AlCu2Si2 (P-3m1, No. 164) / MACE-MPA-0 (machine-learned potential) (remark: without LO-TO splitting) / highest zone-center phonon 267 cm⁻¹
HfTaSi (P4/nmm) / SCAN / density of states within about 0.2 eV of the Fermi level 0.387 states/eV per atom
As4MoTaW2 (Pmm2, No. 25) / vdW-DF2 / volume 18 Å³ per atom
MgScZr (P3m1, No. 156) / optPBE-vdW / resistivity times mean free path, ρλ (along c) 22.64 10⁻¹⁶ Ω m²
BeZn4S5 (I-4m2) / GGA-PBEsol (remark: without LO-TO splitting) / highest zone-center phonon 560 cm⁻¹
Ca3As2P (P-62m), -0.75% uniaxial strain along [0001] / GGA-PBEsol (remark: without LO-TO splitting) / highest zone-center phonon 396 cm⁻¹
TiNb2C2 (Immm) / GGA-PBEsol / formation energy -0.7 eV per atom
P2ScZr (P4/mmm, No. 123) / GGA-PBEsol / formation energy -1.5 eV per atom
CuNb (Pmmn, No. 59) / GGA-PBEsol / volume 15 Å³ per atom
ordered Zr0.5Ti0.5TaB2 (Pmm2, No. 25) / HSE / computed band gap 0.0 eV
PdRh3 (P4/mmm, No. 123) / GGA-PBEsol / phonon-limited resistivity at 300 K 8 μΩ cm
Au2SiTe4Zn (I-4, No. 82) / HSE / computed smallest direct gap 0.648 eV / hole mass (harmonic mean over directions) 0.140 m_e
ClSbTe (P6_3mc, No. 186) / rev-vdW-DF2 / volume 31 Å³ per atom
Te4Ti (P4/mcc, No. 124) / PET-OMAD-S (machine-learned potential) / formation energy -0.5 eV per atom
HfIr2Mg (Immm, No. 71) / r²SCAN / density of states within about 0.4 eV of the Fermi level 0.168 states/eV per atom
AlNb3W2 (P4/mmm, No. 123) / GGA-PBEsol / elastic constant C33 304.1 GPa / elastic constant C44 75.23 GPa / Drude plasma energy (mean over directions) 3.869 eV / Drude plasma energy (in the basal plane) 3.896 eV / Drude plasma energy (along c) 3.814 eV / resistivity times mean free path, ρλ (mean over directions) 14.06 10⁻¹⁶ Ω m²